Formula	Symmetry	Method	Result
CaSc2VO6	P1	r2SCAN+U	energy above the ground-state hull 94 meV atom⁻¹; density ρ 3.91 g/cm³
UBN	Cmcm	r²SCAN	ε′(633 nm) 5.0; imaginary part of the dielectric constant at a wavelength of 633 nm 20
Y6S5	C2/m	r²SCAN	shortest Y–S bond length 2.72 Å
ZrRhB4	Pbam	r²SCAN	ε′(633 nm) 4.7; imaginary part of the dielectric constant at a wavelength of 633 nm 17